compound  space group  theory  result
MgVGe  P4/nmm, #129  r²SCAN  interband ε2 (3 eV) 15; interband ε2 (5 eV) 9.2
ZnNiFeF6  P42nm, #102  r2SCAN+U  bulk over shear modulus 3.09; longitudinal sound speed 6.03 km/s; transverse sound speed 2.87 km/s; mean sound speed 3.23 km/s; Debye temperature 424 K; minimum lattice thermal conductivity 1.3 W/(m K)
Sc2AgSe  Cmcm, #63  r²SCAN  states at the Fermi level 0.52 per eV per atom
Ca2MnRh3Ge4  P-4m2  r²SCAN  volume 18.1 Å³/atom
Sc2HfCu3  Cmmm, #65  r²SCAN  field gradient Vzz (Sc) 0.57 ×10²¹ V/m²; field gradient's asymmetry (Sc) 0.86; quadrupole coupling size (Sc) 3.04 MHz; highest NQR line (Sc) 0.599 MHz; field gradient Vzz (Hf) -6.33 ×10²¹ V/m²; field gradient's asymmetry (Hf) 0.56
Sc3SnN  Cmmm, #65  r²SCAN  formation energy -1.26 eV/atom
Nb3Mn8Si  P3m1, #156  r²SCAN  net magnetic moment 0.00 μB/atom
BaPbBr2F2  P4mm  r²SCAN  electrons per atom (filled shells, Ba 5p) 6.0; band centre from the valence band top (filled shells, Ba 5p) -10.40 eV; electrons per atom (filled shells, Pb 6s) 1.9; band centre from the valence band top (filled shells, Pb 6s) -5.72 eV; electrons per atom (filled shells, Pb 6p) 0.8; band centre from the valence band top (filled shells, Pb 6p) -2.66 eV
Rb3PS4  Pnma, #62  r2SCAN+rVV10  gap slope with pressure 111 meV/GPa; theoretical gap slope with log volume -2.33 eV; theoretical least direct gap slope with log volume -2.33 eV; hydrostatic bulk modulus 21.1 GPa
LaYBi2  R-3m, #166  r2SCAN+rVV10  formation energy -1.22 eV/atom
La6GeSb2S3  C2/m, #12  r2SCAN+rVV10  mean Bader basin volume (La) 23.6 Å³; mean Bader basin volume (Ge) 36.5 Å³; mean Bader basin volume (Sb) 41.2 Å³; mean Bader basin volume (S) 30.5 Å³
C21H17N  P-1, #2  r2SCAN+rVV10  formation energy 0.01 eV/atom